First-principles data

Q: What does HSE06, on r2SCAN+rVV10's cells give for trigonal Mg2CdP2 (P-3m1, #164)?
A: The HSE06 energy gap variation ΔEg upon 1% in-plane stretching is -20 meV.